Computed values

Calculations on Zr2RuGe2 (P4/mbm) with HSEsol yield a N(E) within ~0.2 eV of E_F of 0.229 states/eV per atom.